r²SCAN predicts that an O atom (bonded to 2 Ga and 2 Zn; 3.63 Å from the defect) at an O vacancy holding two H (charge 0; as two H on metals; the missing O was bonded to 2 In, 1 Ga and 1 Zn; nearest metals Zn at 2.1 Å, In at 2.2 Å, Ga at 2.3 Å, In at 2.4 Å and In at 3.3 Å) in a-In–Ga–Zn–O with cation ratio In:Ga:Zn = 1:2:1 (remark: not checked against measurements; a learned potential made the glass; with the core hole its sign may differ) has a ΔEB(O 1s, initial state) with respect to the pristine-film O average of 0.36 eV and a change in the atom's initial-state O 1s binding energy on introducing the defect of -0.07 eV.

r²SCAN predicts that an O atom (neighbours In at 2.07 Å (which has 5 O), In at 2.13 Å (5 O), In at 2.15 Å (6 O)) in amorphous In-Zn oxide (In:Zn = 2:1) (defect-free, quenched sample 3) (remark: not checked against measurements; a learned potential made the glass) has a ΔEB(O 1s, initial state) with respect to the pristine-film O average of -0.25 eV.

r²SCAN predicts that an O atom (bonded to 1 In and 3 Zn; 3.68 Å from the defect) at interstitial H (charge +1; as a hydroxyl; nearest metals Zn at 2.3 Å, Zn at 2.5 Å, In at 2.6 Å, In at 2.9 Å and Zn at 2.9 Å) in a-In-Zn-O (cation ratio In:Zn = 1:3) (remark: not checked against measurements; a learned potential made the glass; includes a lasting rearrangement of the glass; without the cell's charged background, about 0.2 eV higher per unit of positive charge; with the core hole its sign may differ) has a ΔEB(O 1s, initial state) with respect to the pristine-film O average of 0.15 eV and a change in the atom's initial-state O 1s binding energy on introducing the defect of 0.18 eV.

r²SCAN gives an O atom (bonded to 1 In and 3 Zn; 3.74 Å from the defect) at an O vacancy (charge +2; the missing O was bonded to 1 In, 1 Ga and 1 Zn; nearest metals Ga at 1.9 Å, Zn at 2.0 Å, In at 2.6 Å, Ga at 3.3 Å and Ga at 3.3 Å) in amorphous In-Ga-Zn oxide (In:Ga:Zn = 2:1:2) (remark: not checked against measurements; a learned potential made the glass; includes a lasting rearrangement of the glass; without the cell's charged background, about 0.2 eV higher per unit of positive charge; with the core hole its sign may differ) a ΔEB(O 1s, initial state) with respect to the pristine-film O average of -0.48 eV and a change in the atom's initial-state O 1s binding energy on introducing the defect of -0.06 eV.

r²SCAN gives an O atom (bonded to 1 In, 1 Ga and 1 Zn; 3.58 Å from the defect) at interstitial H (charge -1; as a hydroxyl; nearest metals Ga at 2.5 Å, Zn at 2.5 Å, Ga at 2.5 Å, Ga at 2.5 Å and Ga at 2.7 Å) in a-In–Ga–Zn–O with cation ratio In:Ga:Zn = 1:4:1 (remark: not checked against measurements; a learned potential made the glass; metals trap two of the electrons, and in HSE06 such forms are almost never as stable as charge +1; includes a lasting rearrangement of the glass; without the cell's charged background, about 0.2 eV higher per unit of positive charge; with the core hole its sign may differ) a ΔEB(O 1s, initial state) with respect to the pristine-film O average of -0.31 eV and a change in the atom's initial-state O 1s binding energy on introducing the defect of -0.23 eV.

r²SCAN predicts that an O atom (bonded to 1 Ga and 2 Zn; 3.76 Å from the defect) at interstitial H (charge -1; as H on metal; nearest metals Zn at 1.7 Å, Ga at 1.8 Å, Zn at 3.1 Å, Zn at 3.2 Å and Ga at 3.2 Å) in a-Ga-Zn-O (cation ratio Ga:Zn = 1:1) (remark: not checked against measurements; a learned potential made the glass; usually not the lowest form at this charge; without the cell's charged background, about 0.2 eV higher per unit of positive charge; with the core hole its sign may differ) has a ΔEB(O 1s, initial state) with respect to the pristine-film O average of -0.27 eV and a change in the atom's initial-state O 1s binding energy on introducing the defect of -0.01 eV.

r²SCAN predicts that an O atom (bonded to 2 In and 2 Ga; 3.44 Å from the defect) at an O vacancy (charge 0; the missing O was bonded to 4 In; nearest metals In at 1.6 Å, In at 2.2 Å, In at 2.2 Å, In at 2.6 Å and In at 3.6 Å) in amorphous In-Ga oxide (In:Ga = 2:1) (remark: not checked against measurements; a learned potential made the glass; with the core hole its sign may differ) has a ΔEB(O 1s, initial state) with respect to the pristine-film O average of 0.26 eV and a change in the atom's initial-state O 1s binding energy on introducing the defect of -0.12 eV.

r²SCAN predicts that an O atom (bonded to 3 In and 1 Zn; 3.24 Å from the defect) at interstitial H (charge -1; as H on metal; nearest metals Zn at 1.9 Å, In at 1.9 Å, Zn at 2.1 Å, Zn at 2.2 Å and In at 3.4 Å) in amorphous In-Ga-Zn oxide (In:Ga:Zn = 2:1:3) (remark: not checked against measurements; a learned potential made the glass; usually not the lowest form at this charge; includes a lasting rearrangement of the glass; without the cell's charged background, about 0.2 eV higher per unit of positive charge; with the core hole its sign may differ) has a ΔEB(O 1s, initial state) with respect to the pristine-film O average of -0.05 eV and a change in the atom's initial-state O 1s binding energy on introducing the defect of -0.31 eV.

r²SCAN predicts that an O atom (bonded to 2 Ga and 1 Zn; 3.84 Å from the defect) at interstitial H (charge -1; as a hydroxyl; nearest metals Zn at 2.4 Å, Zn at 2.6 Å, Ga at 2.7 Å, In at 2.7 Å and In at 3.0 Å) in a-In–Ga–Zn–O with cation ratio In:Ga:Zn = 3:2:1 (remark: not checked against measurements; a learned potential made the glass; metals trap two of the electrons, and in HSE06 such forms are almost never as stable as charge +1; includes a lasting rearrangement of the glass; without the cell's charged background, about 0.2 eV higher per unit of positive charge; with the core hole its sign may differ) has a ΔEB(O 1s, initial state) with respect to the pristine-film O average of -0.15 eV and a change in the atom's initial-state O 1s binding energy on introducing the defect of -0.21 eV.

r²SCAN gives an O atom (bonded to 3 Ga; 1.62 Å from the defect) at an O vacancy holding two H (charge +2; as one H on metal and a hydroxyl; the missing O was bonded to 1 In and 2 Ga; nearest metals Ga at 1.8 Å, Ga at 1.9 Å, In at 2.5 Å, Ga at 3.2 Å and Ga at 3.6 Å) in a-In-Ga-O (cation ratio In:Ga = 1:5) (remark: not checked against measurements; a learned potential made the glass; without the cell's charged background, about 0.2 eV higher per unit of positive charge; with the core hole its sign may differ) a ΔEB(O 1s, initial state) with respect to the pristine-film O average of -0.09 eV and a change in the atom's initial-state O 1s binding energy on introducing the defect of 0.57 eV.

r²SCAN predicts that an O atom (bonded to 1 In and 2 Ga; 3.76 Å from the defect) at an O vacancy (charge 0; the missing O was bonded to 1 In and 2 Ga; nearest metals Ga at 1.7 Å, In at 1.8 Å, Ga at 2.4 Å, Ga at 3.4 Å and Ga at 3.4 Å) in a-In-Ga-O (cation ratio In:Ga = 1:2) (remark: not checked against measurements; a learned potential made the glass; it may ionize in a larger cell; with the core hole its sign may differ) has a ΔEB(O 1s, initial state) with respect to the pristine-film O average of 0.60 eV and a change in the atom's initial-state O 1s binding energy on introducing the defect of 0.03 eV.

r²SCAN predicts that an O atom (bonded to 3 Ga; 3.50 Å from the defect) at interstitial H (charge +1; as a hydroxyl; nearest metals Ga at 2.5 Å, Ga at 2.6 Å, Ga at 3.1 Å, Ga at 3.4 Å and Ga at 3.5 Å) in a-Ga-Zn-O (cation ratio Ga:Zn = 5:1) (remark: not checked against measurements; a learned potential made the glass; without the cell's charged background, about 0.2 eV higher per unit of positive charge; with the core hole its sign may differ) has a ΔEB(O 1s, initial state) with respect to the pristine-film O average of -0.03 eV and a change in the atom's initial-state O 1s binding energy on introducing the defect of 0.21 eV.

r²SCAN predicts that an O atom (neighbours Zn at 1.85 Å (which has 3 O), Ga at 1.96 Å (5 O), Zn at 1.98 Å (4 O), Zn at 2.10 Å (4 O); 3.27 Å from the defect) at an O vacancy (charge 0; the missing O was bonded to 4 Zn; nearest metals Zn at 1.6 Å, Zn at 1.8 Å, Zn at 1.9 Å, Zn at 2.6 Å and Ga at 3.5 Å) in a-In–Ga–Zn–O with cation ratio In:Ga:Zn = 1:3:6 (remark: not checked against measurements; a learned potential made the glass; with the core hole its sign may differ) has a ΔEB(O 1s, initial state) with respect to the pristine-film O average of -0.28 eV and a change in the atom's initial-state O 1s binding energy on introducing the defect of 0.22 eV.

r²SCAN predicts that an O atom (bonded to 2 In and 1 Ga; 3.00 Å from the defect) at interstitial H (charge +1; as a hydroxyl; nearest metals In at 2.4 Å, Ga at 2.4 Å, Ga at 2.5 Å, In at 2.6 Å and In at 3.8 Å) in amorphous In-Ga oxide (In:Ga = 1:1) (remark: not checked against measurements; a learned potential made the glass; without the cell's charged background, about 0.2 eV higher per unit of positive charge; with the core hole its sign may differ) has a ΔEB(O 1s, initial state) with respect to the pristine-film O average of -0.12 eV and a change in the atom's initial-state O 1s binding energy on introducing the defect of 0.12 eV.

r²SCAN predicts that an O atom (bonded to 1 In, 1 Ga and 1 Zn; to 1 In, 1 Ga and 2 Zn without the defect; 1.73 Å from the defect) at an O vacancy (charge 0; the missing O was bonded to 1 In and 2 Zn; nearest metals Zn at 1.9 Å, Zn at 2.0 Å, Ga at 2.7 Å, In at 2.7 Å and Zn at 3.5 Å) in a-In–Ga–Zn–O with cation ratio In:Ga:Zn = 1:1:2 (remark: not checked against measurements; a learned potential made the glass; with the core hole its sign may differ) has a ΔEB(O 1s, initial state) with respect to the pristine-film O average of 0.02 eV and a change in the atom's initial-state O 1s binding energy on introducing the defect of 0.50 eV.

r²SCAN predicts that an O atom (bonded to 3 In; 3.71 Å from the defect) at interstitial H (charge -1; as H on metal; nearest metals In at 1.8 Å, Ga at 2.1 Å, In at 2.7 Å, In at 2.9 Å and In at 3.3 Å) in a-In-Ga-O (cation ratio In:Ga = 3:1) (remark: not checked against measurements; a learned potential made the glass; usually not the lowest form at this charge; without the cell's charged background, about 0.2 eV higher per unit of positive charge; with the core hole its sign may differ) has a ΔEB(O 1s, initial state) with respect to the pristine-film O average of -0.46 eV and a change in the atom's initial-state O 1s binding energy on introducing the defect of 0.09 eV.

r²SCAN predicts that an O atom (bonded to 4 Zn; 2.82 Å from the defect) at an O vacancy holding two H (charge +2; as one H on metal and a hydroxyl; the missing O was bonded to 4 Zn; nearest metals Zn at 1.7 Å, Zn at 2.0 Å, Zn at 2.2 Å, Zn at 2.6 Å and In at 3.1 Å) in a-In-Zn-O (cation ratio In:Zn = 1:5) (remark: not checked against measurements; a learned potential made the glass; includes a lasting rearrangement of the glass; without the cell's charged background, about 0.2 eV higher per unit of positive charge; with the core hole its sign may differ) has a ΔEB(O 1s, initial state) with respect to the pristine-film O average of 0.24 eV and a change in the atom's initial-state O 1s binding energy on introducing the defect of 0.06 eV.

r²SCAN predicts that an O atom (bonded to 2 In and 1 Zn; 3.68 Å from the defect) at an O vacancy (charge 0; the missing O was bonded to 3 In; nearest metals In at 2.0 Å, In at 2.3 Å, In at 2.6 Å, Zn at 3.2 Å and Zn at 3.3 Å) in amorphous In-Zn oxide (In:Zn = 1:1) (remark: not checked against measurements; a learned potential made the glass; it may ionize in a larger cell; with the core hole its sign may differ) has a ΔEB(O 1s, initial state) with respect to the pristine-film O average of -0.14 eV and a change in the atom's initial-state O 1s binding energy on introducing the defect of 0.04 eV.

r²SCAN predicts that an O atom (bonded to 4 In; 2.93 Å from the defect) at an O vacancy holding one H (charge +1; as H on metal; the missing O was bonded to 3 In; nearest metals In at 2.1 Å, In at 2.3 Å, In at 2.4 Å, Zn at 3.1 Å and In at 3.8 Å) in amorphous In-Zn oxide (In:Zn = 5:1) (remark: not checked against measurements; a learned potential made the glass; without the cell's charged background, about 0.2 eV higher per unit of positive charge; with the core hole its sign may differ) has a ΔEB(O 1s, initial state) with respect to the pristine-film O average of 0.46 eV and a change in the atom's initial-state O 1s binding energy on introducing the defect of 0.10 eV.

r²SCAN predicts that an O atom (bonded to 2 In and 1 Zn; 3.05 Å from the defect) at an O vacancy (charge +2; the missing O was bonded to 2 In, 1 Ga and 1 Zn; nearest metals In at 2.1 Å, Zn at 2.3 Å, Ga at 2.5 Å, In at 2.7 Å and In at 3.4 Å) in a-In–Ga–Zn–O with cation ratio In:Ga:Zn = 4:2:3 (remark: not checked against measurements; a learned potential made the glass; without the cell's charged background, about 0.2 eV higher per unit of positive charge; with the core hole its sign may differ) has a ΔEB(O 1s, initial state) with respect to the pristine-film O average of -0.23 eV and a change in the atom's initial-state O 1s binding energy on introducing the defect of 0.09 eV.

r²SCAN gives an O atom (bonded to 1 Ga and 3 Zn; to 1 Ga and 2 Zn without the defect; 3.48 Å from the defect) at interstitial H (charge +1; as a hydroxyl; nearest metals Zn at 2.4 Å, Zn at 2.5 Å, Zn at 2.6 Å, Zn at 2.6 Å and Ga at 2.8 Å) in a-Ga-Zn-O (cation ratio Ga:Zn = 1:5) (remark: not checked against measurements; a learned potential made the glass; without the cell's charged background, about 0.2 eV higher per unit of positive charge; with the core hole its sign may differ) a ΔEB(O 1s, initial state) with respect to the pristine-film O average of 0.47 eV and a change in the atom's initial-state O 1s binding energy on introducing the defect of 0.56 eV.

r²SCAN predicts that an O atom (bonded to 3 Ga; 3.00 Å from the defect) at interstitial H (charge -1; as H on metal; nearest metals Ga at 1.5 Å, Ga at 2.5 Å, Ga at 2.8 Å, Ga at 3.2 Å and Ga at 3.4 Å) in Ga2O3 in the amorphous phase (remark: not checked against measurements; a learned potential made the glass; usually not the lowest form at this charge; without the cell's charged background, about 0.2 eV higher per unit of positive charge; with the core hole its sign may differ) has a ΔEB(O 1s, initial state) with respect to the pristine-film O average of -0.48 eV and a change in the atom's initial-state O 1s binding energy on introducing the defect of -0.64 eV.

r²SCAN gives an O atom (bonded to 1 In and 2 Ga; 2.75 Å from the defect) at an O vacancy holding two H (charge 0; as two H on metals; the missing O was bonded to 4 In; nearest metals In at 2.1 Å, In at 2.2 Å, In at 2.5 Å, In at 2.5 Å and Ga at 3.6 Å) in amorphous In-Ga-Zn oxide (In:Ga:Zn = 3:1:2) (remark: not checked against measurements; a learned potential made the glass; with the core hole its sign may differ) a ΔEB(O 1s, initial state) with respect to the pristine-film O average of 0.48 eV and a change in the atom's initial-state O 1s binding energy on introducing the defect of 0.36 eV.

r²SCAN gives an O atom (bonded to 3 In; 2.70 Å from the defect) at interstitial H (charge -1; as H on metal; nearest metals In at 1.9 Å, In at 2.8 Å, In at 2.8 Å, In at 3.1 Å and In at 3.5 Å) in In2O3 in the amorphous phase (remark: not checked against measurements; a learned potential made the glass; usually not the lowest form at this charge; without the cell's charged background, about 0.2 eV higher per unit of positive charge; with the core hole its sign may differ) a ΔEB(O 1s, initial state) with respect to the pristine-film O average of -0.11 eV and a change in the atom's initial-state O 1s binding energy on introducing the defect of -0.08 eV.